First-principles data

* Tl2TeBr6 (I4/m, #87): r2SCAN+rVV10 magnetic moment 0.00 μB/atom
* Li3FeIn2O6 (C2/m, #12): r2SCAN+U magnetic moment 0.00 μB/atom
* Pb(OH)2 (Fdd2, #43): DFT (r2SCAN) magnetic moment 0.00 μB/atom
* PbBi2TeS3 (R-3m, #166): r2SCAN+rVV10 magnetic moment 0.00 μB/atom
* FeClF (Pmmn): r2SCAN+rVV10 magnetic moment 0.00 μB/atom
* CoCrO2(OH)2 (Fdd2, #43): r2SCAN+U magnetic moment 0.38 μB/atom
* CoZrF7 (Cmcm, #63): DFT (r2SCAN) magnetic moment 0.00 μB/atom
* Fe5V3O12 (R3, #146): r2SCAN+U magnetic moment 0.05 μB/atom
* CrSCl (I41md): r2SCAN+rVV10 magnetic moment 1.00 μB/atom
* Ba3Al2O5Cl2 (I4/mmm): DFT (r2SCAN) magnetic moment 0.00 μB/atom
* YAg2In (Fm-3m, #225): DFT (PBE) magnetic moment 0.00 μB/atom
* TiB2 (I41/amd): DFT (r2SCAN) magnetic moment 0.00 μB/atom
* LaSmAl (Pnma, #62): DFT (r2SCAN) (remark: 4f moments left out) magnetic moment 0.00 μB/atom
* Na3LaAl2P4 (P2/c, #13): DFT (r2SCAN) magnetic moment 0.00 μB/atom
* Fe3Cr5O12 (R3, #146): DFT (r2SCAN) magnetic moment 0.20 μB/atom
* Ag2ZnF4 (I4/mmm): r2SCAN+rVV10 magnetic moment 0.00 μB/atom